formula; system; method; remark; result
amorphous SiO2 with 4.1 OH/nm²; reaction O-H* + AlMe2(OiPr) → O-AlMe(OiPr)* + CH4 (first ligand exchange), 1.45 nm² cell; r2SCAN+rVV10; "one patch of a glass that a learned potential made; the reference surface relaxed to a lower form"; "zero-point vibrational energy (ZPVE) correction to the barrier height, measured from the adsorbed state -0.05 eV; ΔZPE of the transition state relative to the separated reactants -0.06 eV; ZPE shift of the initial-state adsorption energy (before reaction) -0.01 eV; ZPE(separated products) − ZPE(separated reactants) 0.03 eV"
Si(111) with each surface Si atom capped by one hydrogen atom; reaction Si-H* + ZrCl4 → Si-ZrCl3* + HCl (ligand exchange on a hydrogen-ended surface), 1.15 nm² cell; r2SCAN+rVV10; -; "ΔZPE (adsorbed reactants → transition state) -0.06 eV; zero-point energy of the transition state relative to that of the isolated reactants -0.05 eV; ZPE(adsorbed pre-reaction complex) − ZPE(separated reactants) 0.01 eV; ZPE contribution to ΔE_rxn (separated products relative to separated reactants) -0.05 eV"
β-Si3N4(0001) surface with 6.0 NH2/nm² and 6.0 NH/nm²; "reaction N-H* + N-Hf(NMe2)3* → (N)2Hf(NMe2)2* + HNMe2 (later ligand exchange; following N-H* + Hf(NMe2)4 → N-Hf(NMe2)3* + HNMe2; the grafted Hf is bonded to one NH and one NH2 of the surface), 1.50 nm² cell"; r2SCAN+rVV10; -; "zero-point vibrational energy correction to the barrier height -0.12 eV; change in the reaction energy on including ZPE, with the products fully separated -0.04 eV"
clean Si(001)-2x1 with its in-plane lattice constant changed by +1.5%; "reaction Ge (second layer) + Si (top layer) → Ge (top layer) + Si (second layer) (direct exchange between the top two layers; the two bonded atoms swap places directly, with no adatom or vacancy to help), 2.44 nm² cell"; r2SCAN+rVV10; "a bare dimer is flat rather than buckled in some state; on this stretched face a flat dimer may be lower"; "zero-point vibrational energy correction to the barrier height -0.04 eV; ΔZPE of reaction 0.00 eV"